Q: What does LDA give for substitutional chlorine on the sulfur site (ClS) (next to 1 Mo and 2 W) in orthorhombic TaWMo₂S₈ [Pmm2, orthorhombic] (1 in every 16 substituted) (remark: doubtful: it includes the strain energy of another functional's geometry)?
A: The substitution energy E_sub is 0.54 eV.

Task: estimate the GGA-PBEsol result for substitutional lead on the gallium site (PbGa) (site 4 of 4) in a sheet of Ga₄Se₃S (1 in every 16 substituted) (remark: doubtful).
Answer: substitution energy E_sub 1.79 eV

Q: What does SevenNet-l3i5 (machine-learned potential) give for substitutional bismuth on the zirconium site (BiZr) in tetragonal HfZrO₄ [P4̄m2, tetragonal] (1 in every 4 substituted)?
A: The substitution energy E_sub is 7.43 eV.

Q: What does GGA-PBE give for substitutional iodine on the sulfur site (IS) in a sheet of Ge₄SSe₃ (1 in every 4 substituted) (remark: doubtful: it includes the strain energy of another functional's geometry)?
A: The substitution energy E_sub is 0.99 eV.

Q: What does optB88-vdW give for As substituting for S (site 7 of 7) in W2Mo2S7Te [P1] (1 in 14) (remark: doubtful: it includes the strain energy of another functional's geometry)?
A: The substitution energy E_sub is 2.04 eV.

Q: What does PET-OMat-S (machine-learned potential) give for Ga substituting for Cd in Mg2CdZn3O6 [P3m1] (1 in 4)?
A: The substitution energy E_sub is -0.10 eV.

Q: What does PET-OMat-S (machine-learned potential) give for substitutional aluminum on the silicon site (AlSi) (site 1 of 3) in moissanite-6H (SiC) (1 in every 24 substituted)?
A: The substitution energy E_sub is 1.40 eV.

Task: estimate the GGA-PBE result for substitutional tin on the silicon site (SnSi) in CsCl-type RuSi (1 in every 16 substituted).
Answer: substitution energy E_sub 2.21 eV

Task: estimate the BLYP result for substitutional molybdenum on the niobium site (MoNb) in trigonal TaNb₂C₃ [P3̄m1, trigonal] (1 in every 8 substituted) (remark: doubtful: it includes the strain energy of another functional's geometry).
Answer: substitution energy E_sub 1.45 eV

Task: estimate the GGA-PBEsol result for substitutional boron on the carbon site (BC) (site 1 of 2) in trigonal Ta₆C₂N [P312, trigonal] (1 in every 6 substituted).
Answer: substitution energy E_sub 0.78 eV

Task: estimate the MS2 result for substitutional antimony on the tin site (SbSn) in orthorhombic SnSiO₄ [Cmmm, orthorhombic] (1 in every 4 substituted) (remark: doubtful: it includes the strain energy of another functional's geometry).
Answer: substitution energy E_sub 2.51 eV

Q: What does GGA-PBEsol give for substitutional strontium on the lanthanum site (SrLa) (8-fold site) in hexagonal La₅Pb₃ [P6₃/mcm, hexagonal] (1 in every 20 substituted) (remark: doubtful: it includes the strain energy of another functional's geometry)?
A: The substitution energy E_sub is -0.02 eV.

Q: What does AM05 give for substitutional bismuth on the cadmium site (BiCd) in tetragonal CdAl₂S₄ [I4₁/amd, tetragonal] (1 in every 4 substituted) (remark: doubtful: it includes the strain energy of another functional's geometry)?
A: The substitution energy E_sub is 2.74 eV.

Q: What does GGA-PBEsol give for Li substituting for Cd in CdB4Sn [Pmmm] (1 in 4)?
A: The substitution energy E_sub is -1.73 eV.

Task: estimate the LDA result for substitutional lead on the molybdenum site (PbMo) (next to 4 Mo and 4 W) in monoclinic WMo₂ [C2/m, monoclinic] (1 in every 24 substituted) (remark: doubtful: it includes the strain energy of another functional's geometry).
Answer: substitution energy E_sub 2.75 eV

Q: What does PBEsol+D3(BJ) give for substitutional lead on the aluminum site (PbAl) (site 2 of 3) in trigonal GaAlP₂ [P3m1, trigonal] (1 in every 9 substituted) (remark: doubtful: it includes the strain energy of another functional's geometry)?
A: The substitution energy E_sub is 2.43 eV.

Task: estimate the GGA-PBE result for substitutional silicon on the tungsten site (SiW) in orthorhombic HfWO₄ [Cmmm, orthorhombic] (1 in every 4 substituted) (remark: doubtful: it includes the strain energy of another functional's geometry).
Answer: substitution energy E_sub -2.35 eV

Task: estimate the GGA-PBE result for Sb substituting for Si (6-fold site) in Ge3Si3N8 [Imm2] (1 in 6) (remark: doubtful).
Answer: substitution energy E_sub 5.71 eV

Task: estimate the GGA-PBEsol result for In substituting for Mg in MgY2C2 [P-6m2] (1 in 7).
Answer: substitution energy E_sub -0.15 eV

Task: estimate the PET-OMAD-S (machine-learned potential) result for substitutional bromine on the sulfur site (BrS) (site 2 of 4) in rhombohedral GeSb₂S₄ [R3m, rhombohedral] (1 in every 16 substituted) (remark: doubtful: it includes the strain energy of another functional's geometry).
Answer: substitution energy E_sub 0.01 eV

Q: What does LDA give for In substituting for Cd in Cd3ZnS4 [P-43m] (1 in 12)?
A: The substitution energy E_sub is 0.90 eV.

Task: estimate the PBE+D3(BJ) result for substitutional antimony on the tin site (SbSn) in 2H-SnS₂ [P3̄m1, trigonal] (1 in every 9 substituted).
Answer: substitution energy E_sub 1.05 eV

Task: estimate the PBE+D3(BJ) result for As substituting for S (next to 3 Mo) in TaMoS2Se2 [P3m1] (under -1.5% of biaxial strain in the (0001) plane, 1 in 8).
Answer: substitution energy E_sub 1.93 eV

Q: What does MACE-MPA-0 (machine-learned potential) give for substitutional bismuth on the zirconium site (BiZr) in cubic Ba₂TiZrO₆ [Fm3̄m, cubic] (1 in every 4 substituted)?
A: The substitution energy E_sub is 7.34 eV.